Compound  Symmetry  Method  Remark  Result  observed
calcite-type FeBO3  R-3c  HSEsol  -  highest zone-center phonon frequency with LO-TO splitting 1408 cm^-1  -
orthorhombic Li2GeO3  Cmc21  r2SCAN+D3  -  highest zone-center phonon frequency with LO-TO splitting 911 cm^-1  -
tetragonal BiOBr  P4/nmm  DFT-PBEsol  -  highest zone-center phonon frequency with LO-TO splitting 508 cm^-1  -
Ba2CuTeO6  C2/m  DFT-PBE  it relaxed far from the starting structure  highest zone-center phonon frequency with LO-TO splitting 638 cm^-1  -
rock-salt EuS  Fm-3m  BLYP  the same as without the splitting, since it is a metal in BLYP  highest zone-center phonon frequency with LO-TO splitting 170 cm^-1  zone-centre LO phonon 266.5 cm⁻¹ (cubic, IR measurement)
tetragonal BiOCl  -  revPBE+D3  -  highest zone-center phonon frequency with LO-TO splitting 518 cm^-1  -
cubic SrF2  Fm-3m  DFT-PBEsol  -  highest zone-center phonon frequency with LO-TO splitting 381 cm^-1; longitudinal-optical (LO) phonon frequency at the Brillouin zone center 381 cm^-1  zone-centre LO phonon 366 cm⁻¹ (fluorite)
zircon-type LuVO4  -  r2SCANh  -  highest zone-center phonon frequency with LO-TO splitting 992 cm^-1  -
EuF2  Fm-3m  rVV10  the same as without the splitting, since it is a metal in rVV10  highest zone-center phonon frequency with LO-TO splitting 279 cm^-1  zone-centre LO phonon 347 cm⁻¹ (fluorite, 298 K)
ZnTe  F-43m  r2SCAN+D4  -  highest zone-center phonon frequency with LO-TO splitting 207 cm^-1; longitudinal-optical (LO) phonon frequency at the Brillouin zone center 207 cm^-1  zone-centre LO phonon 205 cm⁻¹ (zincblende, 300 K)
rock-salt NaF  Fm-3m  HSEsol  -  highest zone-center phonon frequency with LO-TO splitting 419 cm^-1; longitudinal-optical (LO) phonon frequency at the Brillouin zone center 419 cm^-1  zone-centre LO phonon 418 cm⁻¹ (cubic)
inverse spinel NiFe2O4  Imma  PBE+U  -  highest zone-center phonon frequency with LO-TO splitting 654 cm^-1  -
rock-salt TiN  Fm-3m  B3LYP  the same as without the splitting, since it is a metal in B3LYP  highest zone-center phonon frequency with LO-TO splitting 509 cm^-1  -
Aurivillius-phase SrBi2Nb2O9  Cmc21  B3LYP  -  highest zone-center phonon frequency with LO-TO splitting 876 cm^-1  -
alpha-MoO3  -  PBEsol, harmonic, on the crystal relaxed again in that  relaxed again to an a axis 13% longer than its ground state's  highest zone-center phonon frequency with LO-TO splitting 1039 cm^-1  -
perovskite KCoF3  -  PBEsol, harmonic, on the crystal relaxed again in that  -  highest zone-center phonon frequency with LO-TO splitting 495 cm^-1  -
tetragonal CuAs2O4  P42/mbc  HSEsol  -  highest zone-center phonon frequency with LO-TO splitting 837 cm^-1  -
delafossite CuGaO2  R-3m  DFT-r2SCAN  -  highest zone-center phonon frequency with LO-TO splitting 757 cm^-1  -
Nb3Br8  R-3m  r2SCAN+rVV10, harmonic  with Born charges and ε∞ in PBEsol+U  highest zone-center phonon frequency with LO-TO splitting 308 cm^-1  -
MgO  Fm-3m  r2SCANh  -  highest zone-center phonon frequency with LO-TO splitting 731 cm^-1; longitudinal-optical (LO) phonon frequency at the Brillouin zone center 731 cm^-1  zone-centre LO phonon 740 cm⁻¹ (single crystal, derived from assignment of two-phonon Raman spectrum, second-order Raman)
rock-salt AgBr  Fm-3m  revPBE  -  highest zone-center phonon frequency with LO-TO splitting 108 cm^-1; longitudinal-optical (LO) phonon frequency at the Brillouin zone center 108 cm^-1  zone-centre LO phonon 138 cm⁻¹ (NaCl type)
type-a KCuF3  -  PBE+D3  -  highest zone-center phonon frequency with LO-TO splitting 477 cm^-1  -
monoclinic ZrS3 (zirconium sulfide)  P21/m  revPBE+D3  -  highest zone-center phonon frequency with LO-TO splitting 512 cm^-1  -
rock-salt RbI  Fm-3m  r2SCANh  -  highest zone-center phonon frequency with LO-TO splitting 101 cm^-1; longitudinal-optical (LO) phonon frequency at the Brillouin zone center 101 cm^-1  zone-centre LO phonon 106 cm⁻¹ (at 77 or 295 K)
hexagonal Ti2InC (titanium indium carbide)  P63/mmc  r2SCAN+D4  the same as without the splitting, since it is a metal in r²SCAN+D4  highest zone-center phonon frequency with LO-TO splitting 637 cm^-1  -
Ti3AlC2 MAX phase  -  optB88-vdW  the same as without the splitting, since it is a metal in optB88-vdW  highest zone-center phonon frequency with LO-TO splitting 655 cm^-1  -
alpha-CsCl  Pm-3m  HSE06+D3  -  highest zone-center phonon frequency with LO-TO splitting 164 cm^-1; longitudinal-optical (LO) phonon frequency at the Brillouin zone center 164 cm^-1  zone-centre LO phonon 165 cm⁻¹ (CsCl type, infrared reflectivity oscillator fit)
wurtzite BeO  -  RPBE  -  highest zone-center phonon frequency with LO-TO splitting 1050 cm^-1  zone-centre LO phonon 1095 cm⁻¹ (wurtzite (bromellite), A1)
calomel (HgCl)  -  DFT-HSE06  -  highest zone-center phonon frequency with LO-TO splitting 301 cm^-1  -
rock-salt MgS  -  BLYP  -  highest zone-center phonon frequency with LO-TO splitting 377 cm^-1; longitudinal-optical (LO) phonon frequency at the Brillouin zone center 377 cm^-1  zone-centre LO phonon 430 cm⁻¹ (NaCl type)
monoclinic KEuGeS4  P21  optB88-vdW  the same as without the splitting, since it is a metal in optB88-vdW  highest zone-center phonon frequency with LO-TO splitting 387 cm^-1  -
EuPd2Si2  I4/mmm  HSEsol  the same as without the splitting, since it is a metal in HSEsol  highest zone-center phonon frequency with LO-TO splitting 353 cm^-1  -